DFT results

GW (G0W0 from PBE) run on rhombohedral BiAsSe2Te in R3m, #160 finished: calculated band gap = 0.65 eV
HSE run on rhombohedral magnesium lanthanum titanium oxide (MgLa2TiO6) in R-3, #148 finished: calculated band gap = 4.87 eV
GGA-PBEsol run on cubic PtTl4 intermetallic in Im-3m, #229 finished: calculated band gap = 0.00 eV
GW (G0W0 from PBEsol) run on Li3Bi in P63/mmc finished: calculated band gap = 0.91 eV [lab value: Li3Bi (Fm-3m): band gap 0.7 eV (thermal gap)]
HSE06@PBE run on fluorite hafnium dioxide, at a pressure of 9 GPa finished: calculated band gap = 5.69 eV [lab value: HfO2 (phase not stated) at ambient pressure: band gap 5.5 eV (approximate)]
GGA-PBEsol run on CuCo4AlSe8 in F-43m, -1.5% uniaxial strain along [111] finished: calculated band gap = 0.21 eV
GGA-PBE run on GeSb2SeTe3 in R3m, -1.6% biaxial strain in the (0001) plane finished: calculated band gap = 0.00 eV
HSE03 run on cubic potassium sodium zinc fluoride (KNaZn2F6) in Fm-3m, #225 finished: calculated band gap = 5.52 eV
vdW-DF-cx run on trigonal Bi2Sc2AsCl in P3m1, #156 finished: calculated band gap = 0.00 eV
PW91 run on FeB-type manganese monoboride finished: calculated band gap = 0.00 eV [lab value: band gap 0 eV (a metal, no gap)]
HSE06@PBE run on anti-Ruddlesden-Popper Ca4Sb2O in I4/mmm, #139, +1.6% biaxial strain in (001), no Poisson relaxation finished: calculated band gap = 1.67 eV
GGA-PBE run on tetragonal barium ruthenium vanadium oxide (Ba2RuVO6) in P4/mmm, #123 finished: calculated band gap = 0.00 eV
SCAN run on monoclinic ZnBeSTe in Cm, #8, +1.6% (001) biaxial strain finished: calculated band gap = 2.15 eV
HSEsol run on rhombohedral Al5P3As2 in R3m, #160, ε = +2% along [0001], all other strain components zero finished: calculated band gap = 1.84 eV
PBE+D3(BJ) run on tetragonal In2PAs in P-4m2, #115 (remark: doubtful: so small a gap may close between the k-points) finished: calculated band gap = 0.09 eV
GW (G0W0 from PBE) run on CdSnF6 in R-3 finished: calculated band gap = 7.13 eV